First-principles data

With r2SCAN+rVV10 with HSE06 band edges, we obtain for Nb on Mo's site in WMoTe2Se2 (P-6m2) (in the growth that favours it most) a formation energy ΔE_f with the Fermi level at the center of the bandgap of 0.35 eV.

Calculations on N on Sb's site in KSb (P21/c) (site 4e at 0.32 0.6 0.29, in the growth that favours it most) with r2SCAN+rVV10 with HSE06 band edges yield a formation energy ΔE_f with the Fermi level at the center of the bandgap of 2.75 eV.